First-principles data

Calculations on anatase TiO2:Ge (7 Ge_Ti per 8 f.u.) (one quasi-random cell, stress-free, space group P-42m) with r²SCAN+rVV10 (remark: not checked against measurements) yield a mean bond length of Ge of 1.887 Å, a shortest bond of Ge of 1.872 Å, an effective coordination number of Ge of 6, a largest displacement of Ge from its ideal site of 0.03 Å, a mean bond length of Ti of 1.934 Å and a shortest bond of Ti of 1.926 Å.